formula & symmetry & system & theory & calculated band-gap energy [eV] \\
\hline
TiPd$_3$ & I4/mmm & - & PBEsol & 0.00 \\
MgCoGe(100) surface & P4/nmm & t$_{film}$ = 13.4 Å & r2SCAN & 0.00 \\